First-principles data

## aluminium tetraoxycarbide (Cmc2₁, no. 36), [010]–[100] shear strain: +4.5%
hybrid DFT (HSE06) results
energy at which optical absorption first reaches 10 per micrometre: 6.314 eV
589 nm reflectivity: 7.246 %
refractive index n (λ = 589 nm): 1.737
k (589 nm): 0.000
refractive index n (λ = 193 nm): 2.108
k (193 nm): 0.166
expt.: unstrained Al4CO4 (orthorhombic): refractive index = 1.985 (at 589 nm, least principal value)

## Al2SSe2 (I41md), at 2 GPa
hybrid DFT (HSE06) results
energy at which optical absorption first reaches 10 per micrometre: 5.103 eV
589 nm reflectivity: 14.45 %
refractive index n (λ = 589 nm): 2.227
k (589 nm): 0.000
refractive index n (λ = 193 nm): 3.077
k (193 nm): 1.719

## Ca6W2N6O (R-3)
DFT (r2SCAN) results
energy at which optical absorption first reaches 10 per micrometre: 2.039 eV
589 nm reflectivity: 26.55 %
refractive index n (λ = 589 nm): 2.999
k (589 nm): 0.582
refractive index n (λ = 193 nm): 1.783
k (193 nm): 1.426

## RbBrI₆ (C2/m, no. 12), at the lattice parameters of CsBrI₆
DFT-PBEsol results
energy at which optical absorption first reaches 10 per micrometre: 1.499 eV
589 nm reflectivity: 43.83 %
refractive index n (λ = 589 nm): 3.679
refractive index n (λ = 193 nm): 2.181
k (193 nm): 0.948

## HgMgGe₂P₄ (I4̄, no. 82), uniaxial strain ∥ [001]: -2.4%
DFT (r2SCAN) results
energy at which optical absorption first reaches 10 per micrometre: 2.131 eV
589 nm reflectivity: 38.94 %
refractive index n (λ = 589 nm): 4.277
k (589 nm): 0.410
refractive index n (λ = 193 nm): 1.589
k (193 nm): 2.348

## Mg2C3 (Pnnm)
B3LYP results
energy at which optical absorption first reaches 10 per micrometre: 4.265 eV
589 nm reflectivity: 16.69 %
refractive index n (λ = 589 nm): 2.381
k (589 nm): 0.000
refractive index n (λ = 193 nm): 1.740
k (193 nm): 1.797

## NiWO4 (P2/c)
vdW-DF2 results
energy at which optical absorption first reaches 10 per micrometre: 2.456 eV
589 nm reflectivity: 25.77 %
refractive index n (λ = 589 nm): 3.040
k (589 nm): 0.243
refractive index n (λ = 193 nm): 1.754
k (193 nm): 1.093

## Ge (P43212), +3% biaxial strain in the (100) plane
mBJ results
energy at which optical absorption first reaches 10 per micrometre: 1.324 eV
589 nm reflectivity: 59.06 %
refractive index n (λ = 589 nm): 5.826
k (589 nm): 3.213
refractive index n (λ = 193 nm): 0.852
k (193 nm): 2.446
expt.: unstrained Ge (amorphous): refractive index = 4 (long-wavelength limit)

## CuPN2 (I-42d), +1.2% biaxial strain in the (001) plane
DFT (r2SCAN) results
energy at which optical absorption first reaches 10 per micrometre: 3.487 eV
589 nm reflectivity: 19.01 %
refractive index n (λ = 589 nm): 2.546
k (589 nm): 0.000
refractive index n (λ = 193 nm): 2.159
k (193 nm): 0.917

## AlGa₄In₃P₈ (Pm, no. 6)
hybrid DFT (HSE06) results
energy at which optical absorption first reaches 10 per micrometre: 3.202 eV
589 nm reflectivity: 27.68 %
refractive index n (λ = 589 nm): 3.220
k (589 nm): 0.040
refractive index n (λ = 193 nm): 1.998
k (193 nm): 2.967

## PbZrBaO₅ (C2/c, no. 15)
r2SCAN+rVV10 results
energy at which optical absorption first reaches 10 per micrometre: 2.554 eV
589 nm reflectivity: 18.21 %
refractive index n (λ = 589 nm): 2.479
k (589 nm): 0.139
refractive index n (λ = 193 nm): 2.134
k (193 nm): 1.127

## Bi₂SrO₆ (P3̄1m, no. 162), uniaxial strain ∥ [112̄0]: +2%
MS1 results
energy at which optical absorption first reaches 10 per micrometre: 2.535 eV
589 nm reflectivity: 18.30 %
refractive index n (λ = 589 nm): 2.482
k (589 nm): 0.166
refractive index n (λ = 193 nm): 2.064
k (193 nm): 0.675